Calculated properties

| Formula | Space group | Case | Functional | Density of states within about 0.4 eV of the Fermi level [states/eV per atom] |
|---|---|---|---|---|
| TiNb₂Al₉ | Fmmm | Va_{Nb} (q = 0), 36 atoms per supercell | r2SCAN+D3(BJ) | 0.298 |